DFT results

According to r2SCAN meta-GGA, Sr4SnO5 in P2_1, no. 4 has a calculated band gap of 2.03 eV.

According to r2SCAN+rVV10, PdIn2SiSe6 in P2/c, no. 13 has a calculated band gap of 1.57 eV.